Computed values

Task: estimate the harmonic transition-state theory on optB88-vdW//rev-vdW-DF2 result for the dissociation of adsorbed OH into adsorbed H and O on W(110) (remark: the same calculation in rev-vdW-DF2 missed its lab check on barriers).
Answer: log10(kf/s⁻¹) at 200 °C 8.6, log10(kf/s⁻¹) at 300 °C 9.4, log10(kf/s⁻¹) at 400 °C 10.0 and log10(k_rev/s⁻¹) at 300 °C, per site at unit coverages -2.4

Q: What does HSE06 on r2SCAN+rVV10 geometries give for rutile TiO2 with 1 Sr for Ti and 2 Ta for Ti in 8 formula units (lowest arrangement found, stress-free, space group Cm) (remark: not checked against measurements)?
A: The calculated band-gap energy is 4.0 eV.

Q: What does r²SCAN give for an O atom (bonded to 2 In, 1 Ga and 1 Zn; 3.04 Å from the defect) at an O vacancy holding one H (charge +1; as H on metal; the missing O was bonded to 1 Ga and 2 Zn; nearest metals Ga at 1.7 Å, Zn at 2.0 Å, Ga at 3.0 Å, Zn at 3.1 Å and Ga at 3.7 Å) in amorphous InGaZnO4 of low density (5.53 g/cm³) (remark: such values missed their lab check; a learned potential made the glass; the sign means little, as η is near 1)?
A: The nuclear quadrupole coupling constant C_Q of ¹⁷O is -3.80 MHz and the EFG tensor asymmetry is 0.97.

Task: estimate the r2SCAN with HSE06 band edges result for an Al_i center in gallium mononitride (GaN) (in the growth that favours it most, with chemical potentials relative to the elements of -1.96 eV for Al) (remark: a lower state may be missing; an unsure finite-size correction; not checked against measurements).
Answer: E_form at the VBM (q = +3) 0.61 eV and formation energy ΔEf with the Fermi level at the center of the bandgap 5.43 eV

Q: What does r2SCAN with HSE06 band edges give for a Ce_Zr center in polar orthorhombic zirconium(IV) oxide (remark: not checked against measurements)?
A: The zero-phonon line energy E_ZPL for capture of a hole by the defect with charge -1 is 3.69 eV, the lattice relaxation energy for hole capture by the -1 charge state is 0.76 eV, the mean phonon energy of the q → q + 1 hole-capture transition with q = -1 is 74 meV, the lower bound on the Huang–Rhys factor S for hole capture in charge state -1 is 10.3, the classical energy barrier for hole capture by multiphonon emission at charge -1 is 2.81 eV and the PL FWHM (300 K, hole capture, initial charge -1) is 0.59 eV.

Task: estimate the scalar-relativistic ωB97M-V result for an isolated In⁰–Bi⁰ atom pair (lowest electronic state found, relative to the separate atoms) (remark: not checked against measurements).
Answer: potential energy of interaction with the atoms 0.4 Å apart 8845.3 eV, potential energy of interaction with the atoms 0.45 Å apart 6210.8 eV, potential energy of interaction with the atoms 0.5 Å apart 4516.8 eV, potential energy of interaction with the atoms 0.6 Å apart 2554.6 eV, potential energy of interaction with the atoms 0.7 Å apart 1488.3 eV and potential energy of interaction with the atoms 0.8 Å apart 897.3 eV

Q: What does LAK on r2SCAN geometries give for InAs (F-43m) with Si replacing 3.12% of the In atoms (5.6×10²⁰ cm⁻³) (periodic array of neutral dopants, at the undoped r2SCAN+rVV10 lattice, no spin-orbit coupling) (remark: the same calculation in HSE06 missed its lab check; the sampled k-points may miss some valleys)?
A: The optical m* for n-type carriers is 0.263 m0 and the bare plasma frequency ωp is 1.71 eV.

Task: estimate the r2SCAN+rVV10 result for a single Ni adatom at a close-packed step of Mo(110) (remark: this method missed its lab check on barriers; the slab's magnetism may be an artefact).
Answer: upper-terrace diffusion barrier (hopping) 0.451 eV, diffusion barrier for hopping along the lower step edge 0.532 eV, barrier for adatom descent by rolling over the step edge, from the upper-edge site 0.849 eV, EES (hopping), descent saddle relative to terrace saddle 0.596 eV, activation energy for step descent via the exchange mechanism, starting at the upper edge 0.967 eV and ES barrier for descent by exchange, E_saddle(step) − E_saddle(terrace) 0.713 eV

Q: What does GGA-PBEsol give for In-substituted wurtzite GaN (16.7% cation-site substitution) ((0001) film at +3% biaxial strain, one quasi-random Ga40In8N48 cell, single domain) (remark: not checked against measurements)?
A: The piezoelectric constant e33 is 1.23 C/m², the piezoelectric constant e31 is -0.19 C/m², the piezoelectric constant e15 is -0.16 C/m² and the thin-film piezoelectric stress constant e31,f (clamped) is -0.54 C/m².

Task: estimate the r2SCAN + T-matrix and Boltzmann transport result for a H_i center in cubic diamond (carbon) (neutral, 1 unpaired electron) (remark: this method missed its lab check; leaves out scattering by the defect's spin or reorientation).
Answer: κL at 300 K with 1 × 10¹⁷ defects/cm³ 2340 W/(m K), lattice component of the thermal conductivity at 300 K with 1 × 10¹⁸ defects per cm³ 2300 W/(m K), lattice thermal conductivity κl (300 K, 1e19 defects/cm³) 2000 W/(m K), phonon thermal conductivity at 300 K and a defect density of 1 × 10²⁰ cm⁻³ 1210 W/(m K) and phononic thermal conductivity at 300 K with 1 × 10²¹ defects per cubic centimetre 551 W/(m K)

Q: What does HSE give for O on Te's site beside a vacancy of Te in the same plane in free-standing monolayer 2H-MoTe2 (remark: the defect holds the carrier little better than the perfect sheet does; such values missed their lab check)?
A: The (−/2−) thermodynamic transition level above the valence band edge is 1.92 eV, the (−/2−) thermodynamic transition level below the conduction band edge is -0.35 eV and the defect level ε(-1/-2) with respect to the vacuum level is -3.30 eV.

Task: estimate the HSE06 on r2SCAN+rVV10 geometries result for polar orthorhombic (Pca21) HfO2 with La on 6.25% of the cation sites and compensating vacancies on 1.56% of the O sites ((111) film at -1% biaxial strain, one quasi-random Hf30La2O63 cell) (remark: not checked against measurements).
Answer: calculated band-gap energy (counting any defect levels) 5.0 eV